Calculated properties

| formula | case | method | remark | Hf 4f7/2 binding energy shift relative to the substrate peak [eV] |
|---|---|---|---|---|
| bare a-HfO2 surface | surface Hf atom (bonded to 5 O, and to Cl of the adsorbate; 1.9 Å below the adsorbate-free surface's top heavy atom) beside reacted HfCl4 (split into Cl3Hf (on Hf and O) and Cl (on Hf)), coverage 0.84 per nm² | PBEsol ΔSCF on r2SCAN+rVV10 geometries | its lab check passed, but had no case like this; one small patch, and a learned potential made the glass; other products may be lower; less sure for a transition metal in a compound | -0.17 |